Calculated properties

DFT (PBEsol) predicts that trigonal ZrSi7C8 (space group P3m1, #156) (remark: without LO-TO splitting) has an ω_max(Γ) of 910 cm^-1.

DFT (PBEsol) gives hexagonal WN (space group P63mc, #186) a density of states within about 0.2 eV of the Fermi energy of 0.690 states/eV per atom and a ⟨v_F⟩ of 3.607 10⁵ m/s.